Cu2AuAsSe4 (I-42m, tetragonal); DFT-r2SCAN (remark: doubtful: the cell and its end members may not have kept one structure); enthalpy of mixing ΔH_mix from the I-42m end members Cu3AsSe4 and Au3AsSe4 -4.212 meV atom⁻¹